Task: estimate the harmonic transition-state theory on rev-vdW-DF2 result for TiCl<sub>4</sub>* → TiCl<sub>3</sub>* + Cl* on Si/Ti-terminated Ti<sub>5</sub>Si<sub>3</sub>(0001) (remark: this method missed its lab check on barriers; the program warned about an electronic state; it probably has a faster way to split).
Answer: 200 °C forward rate constant, log10(k/s⁻¹) 12.1, 300 °C forward rate constant, log10(k/s⁻¹) 12.1, 400 °C forward rate constant, log10(k/s⁻¹) 12.2, log10 of the backward rate constant in site⁻¹ s⁻¹ at 300 °C and unit coverages -7.8 and log10 of the reaction probability per gas-surface collision at 300 °C 0.0

Task: estimate the r²SCAN ΔSCF result for Al on Ga's site next to Sn on Ga's site in β-Ga2O3 (space group C2/m) (charge +1, on the Ga site with 6 O at 1.94 to 2.07 Å, atom: O with 2 Ga at 1.90 to 2.07 Å, 1 Al at 2.05 Å and 1 Sn at 2.11 Å, 2.1 Å from the defect) (remark: such values missed their lab check).
Answer: O 1s binding energy shift with respect to the corresponding site in the pristine bulk 0.74 eV, O 1s core-level binding energy shift relative to the average over O sites in the perfect crystal 0.84 eV, initial-state component of the oxygen 1s XPS chemical shift, referenced to the same crystallographic site in the defect-free host 0.67 eV and final-state contribution to the O 1s core-level shift relative to the same site in the perfect crystal 0.07 eV

Q: What does ωB97X-D3(BJ) give for the reactant complex of the gas-phase protolysis MoO2(acac)2 + H2O2 → MoO2(acac)(OOH) + Hacac (singlet; Hacac: acetylacetone (enol), acac: acetylacetonate)?
A: The S − ΣS(free reactants) at 298 K, 1 bar is -160.6 J/(mol K) and the Hirshfeld fragment charge (first reactant) is 0.10 e.

Task: estimate the HSE06 result for an O vacancy with Mg in place of Hf beside it near the interface of monoclinic HfO2(001) on amorphous SiO2 (0.2 Å from interface 1 in m-HfO<sub>2</sub>) (remark: one site in one model).
Answer: net spin polarization N↑ − N↓ in charge state 0 0.00 μ_B

Task: estimate the PBEsol ΔSCF on r²SCAN geometries result for a pair made of substitutional Ge on the Zr site and substitutional Ge on the Zr site in monoclinic O<sub>2</sub>Zr (space group #14) (charge 0, atom: Ge with 5 O at 1.83 to 1.95 Å, part of the defect) (remark: such values missed their lab check).
Answer: Ge 2p binding energy minus that of germanium substituting for zirconium in charge state 0 0.05 eV

Task: estimate the r2SCAN result for an O atom (bonded to 1 Ga and 2 Zn; to 1 Ga and 3 Zn without the defect; 1.54 Å from the defect) at interstitial H (charge -1; as a hydroxyl; nearest metals Ga at 2.2 Å, Ga at 2.5 Å, Zn at 2.6 Å, Zn at 2.6 Å and Zn at 2.9 Å) in amorphous ternary oxide containing gallium and zinc in a mole ratio of 1 to 5 (remark: not checked against measurements; a learned potential made the glass; it may ionize in a larger cell; metals trap two of the electrons, and in HSE06 such forms are almost never as stable as charge +1; without the cell's charged background, about 0.2 eV higher per unit of positive charge; with the core hole its sign may differ).
Answer: initial-state chemical shift of the O 1s binding energy from its mean in the defect-free film -0.43 eV and O 1s BE shift (initial state only, same atom, defective minus pristine) -0.62 eV

Q: What does r²SCAN+rVV10 give for polar orthorhombic (Pca21) HfO<sub>2</sub> with La on 12.5% of the cation sites and F on 6.25% of the anion sites (fully relaxed, single Hf<sub>28</sub>La<sub>4</sub>O<sub>60</sub>F<sub>4</sub> SQS) (remark: not checked against measurements)?
A: The Hill-averaged bulk modulus is 207 GPa and the modulus of rigidity (Hill average) is 98 GPa.

Task: estimate the HSE06 result for a substitutional Ni impurity in diamond-cubic Ge (space group #227) (lowest formation energy configuration for each q) (remark: the spin is unsure).
Answer: (-1/-2) charge transition level above the VBM at -1.5% hydrostatic volume change 0.374 eV, (-1/-2) charge transition level above the VBM at +1.5% hydrostatic volume change 0.320 eV, thermodynamic transition level -1/-2 above the valence band edge for -2% biaxial strain on (001), in the most stable defect orientation 0.382 eV, thermodynamic transition level -1/-2 above the valence band edge for +2% biaxial strain on (001), in the most stable defect orientation 0.247 eV, thermodynamic transition level (-1/-2) relative to the valence band maximum, uniaxial stress along [110] giving -1% strain, energetically preferred orientation 0.318 eV and thermodynamic transition level (-1/-2) relative to the valence band maximum, uniaxial stress along [110] giving +1% strain, energetically preferred orientation 0.321 eV

Q: What does r²SCAN ΔSCF on r²SCAN+rVV10 geometries give for a Zr atom (bonded to 4 Cl, and to 3 Co of the surface) of intact adsorbed ZrCl4 on clean (0001) surface of cobalt (surface coverage 1.19 nm⁻²) (remark: its lab check passed, but had no case like this; its calibration, in a metal, may not carry over; about the mean of a spin-split line; less sure for a transition metal in a compound)?
A: The Zr 3d5/2 BE (vs. E<sub>F</sub>, one-point calibration to experiment) is 180.21 eV.

Task: estimate the HSE06 on r²SCAN geometries result for an extra Ge atom in amorphous Ta3N5 (charge +4, mean over cells) (remark: not checked against measurements; a learned potential made the glass; a lower path may be missing).
Answer: effective migration barrier over 10 Å, measured from the lowest site 4.84 eV

Q: What does r2SCAN give for an interstitial O atom in NW (space group #221) (most stable site, O replaces N and kicks it off its lattice site, O bonded to 4 W, displaced N off-lattice)?
A: The Bader charge on O is -1.25 e and the QTAIM atomic basin volume of O is 10.2 Å³.

Task: estimate the DD-PBE0 on HSE06 geometries result for a pair made of substitutional Sn on the Ga site and substitutional O on the As site in zinc-blende AsGa (space group #216) (charge +1, spin 1/2, about C3v symmetry, nucleus: As with 4 Ga at 2.45 to 2.46 Å, 6.26 Å from the atom with the most spin, mean of 3 alike) (remark: this charge is never the stable one).
Answer: quadrupole coupling constant e²qQ/h of ⁷⁵As 7.47 MHz and atomic spin population (Voronoi partitioning) 0.022 electrons

Q: What does optB86b-vdW on r²SCAN geometries give for vacancy-assisted Ca migration in Ir (space group #225) (substitutional on the Ir site, paired with V_Ir) (remark: not checked against measurements)?
A: The E<sub>m</sub> (3D) is 2.42 eV, the E<sub>saddle</sub>,max (solute hops) − E<sub>min</sub> (solute–vacancy pair) is 0.67 eV and the E<sub>b</sub>(solute–vacancy), with E<sub>b</sub> > 0 for attraction is 0.30 eV.

Q: What does PBEsol (partly with r²SCAN force constants) + T-matrix give for substitutional Cr on the Zn site in GaInO<sub>4</sub>Zn (space group #160) (ordered structure, charge state +2, 2 unpaired electrons) (remark: not checked against measurements; the defect's scattering is probably a little low; a charged defect's resonance can depend on the cell's size; leaves out scattering by the defect's spin or reorientation; the real, disordered material conducts heat much less well)?
A: The lowest resonance frequency of phonon scattering from scattering phase shifts, sharp and broad resonances alike is 2.4 THz.

Task: estimate the r²SCAN+rVV10 on rescaled rev-vdW-DF2 geometries result for hydrogen in-diffusion at W(100) (H areal density 1.2 nm⁻², from the energetically preferred site in the top 2.15 Å to that 2.15–4.3 Å below the surface) (remark: the same calculation in rev-vdW-DF2 missed its lab check).
Answer: overall energy barrier without zero-point correction 0.46 eV

Task: estimate the LAK with a full core hole on r²SCAN geometries result for an O atom (neighbours Ga at 1.85 Å (which has 4 O), Ga at 1.88 Å (4 O), Ga at 1.95 Å (4 O)) in amorphous In-Ga oxide (In:Ga = 1:1) (defect-free, quenched sample 7, 1 eV broadening, energy scale calibrated to ZnO's measured peak) (remark: not checked against measurements; a learned potential made the glass).
Answer: X-ray absorption cross-section σ at O K-edge peak 1 of 3 1.46 Mb, maximum cross-section σ<sub>max</sub> of O K-edge absorption peak 2 of 3 0.76 Mb and oxygen K-edge X-ray absorption cross section at peak 3 of 3 0.38 Mb

Q: What does rev-vdW-DF2//r²SCAN+rVV10 give for the reaction AsH3(g) → AsH2* + H* (dissociative adsorption; AsH2 goes to the Al atom and H to the Sb atom) at two bonded surface atoms (bare Al and bare Sb) on bare AlSb(110) surface (A = 1.61 nm² per surface cell) (remark: r2SCAN+rVV10 missed its lab check on barriers; a higher saddle may lie on the way)?
A: The E<sub>a</sub> (relative to the adsorbed state) is 0.86 eV, the E<sub>TS</sub> relative to separated reactants is 0.22 eV and the reverse reaction barrier is 0.52 eV.

Task: estimate the HSE06 result for a pair made of substitutional Al on the Hf site and substitutional Al on the Hf site in baddeleyite-type HfO<sub>2</sub> (total magnetization (μB): 0 for q = 0, 1 for q = -1, metastable minimum for q = -1) (remark: a lower electronic state was found; one charge is never the lowest (negative U); such values missed their lab check).
Answer: lattice relaxation energy in charge state 0, starting from the relaxed structure of charge state -1 3.00 eV, Huang–Rhys factor on the q = 0 potential energy surface, starting from the q = -1 structure 49, effective harmonic phonon energy of the q = 0 potential energy curve in the 0/-1 configuration coordinate diagram 60 meV and effective harmonic phonon energy of the q = -1 potential energy curve in the 0/-1 configuration coordinate diagram 31 meV

Task: estimate the r²SCAN+rVV10 result for a Cl atom (bonded to Mo, and to Y of the surface; Cl-Mo 2.42 Å, Cl-surface Y 3.08 Å) of intact adsorbed MoO2Cl2 on bare (111) surface of cubic bixbyite Y<sub>2</sub>O<sub>3</sub> (surface coverage 0.52 nm⁻²) (remark: partly dissociated, with a bond stretched by over 18%; at best metastable, as a reacted form is lower).
Answer: vertical offset Δz from the highest non-H atom of the pre-adsorption surface 1.5 Å

Q: What does r²SCAN+rVV10 give for an interstitial Li atom in Ge<sub>4</sub>S<sub>3</sub>Se (space group #2) (atomically ordered alloy)?
A: The Bader charge of the Li atom in charge state +1 is 0.87 e.

Q: What does HSE06 give for O vacancy close to the Si(001)/HfSiO<sub>4</sub> interface (HfSiO<sub>4</sub>/Si(001) interface 1 (upper Si face), 2.7 Å into the a-HfSiO<sub>4</sub>, site coordinated by 2 Hf and 1 Si) (remark: one site in one model; this method missed its lab check)?
A: The isotropic Hf-177 hyperfine coupling constant of the atom with the largest spin density, charge state +1 is 302.5 MHz.

Task: estimate the r2SCAN result for a Zn atom (bonded to 4 O at 1.92 to 2.04 Å) (the highest in coupling of 3 such) in amorphous In-Ga-Zn-O (In:Ga:Zn = 5:1:3) (melt-quench model no. 5, without defects) (remark: such values missed their lab check; a learned potential made the glass).
Answer: C_Q (e²qQ/h) of ⁶⁷Zn 32.7 MHz and quadrupole asymmetry parameter η 0.34

Task: estimate the r²SCAN+rVV10//rev-vdW-DF2 result for H<sub>2</sub>* + Br* ⟶ HBr* + H* over the Si termination of HfSi(210) (axes b < c < a) (remark: not checked against measurements).
Answer: reaction energy at infinite separation of the adsorbed species 1.43 eV

Q: What does r2SCAN give for a V_N–H pair near the Si<sub>3</sub>N<sub>4</sub>/GaN heterointerface on the polar faces (1.4 Å deep in GaN, interface 1, Ga-face (0001) GaN/Si<sub>3</sub>N<sub>4</sub>) (remark: one site in one model; the passivant doesn't stay bonded at the defect; its depth differs with its charge; not checked against measurements)?
A: The passivation reaction energy relative to H<sub>2</sub> molecules, with the Fermi level at GaN midgap (negative if exothermic) is -0.42 eV.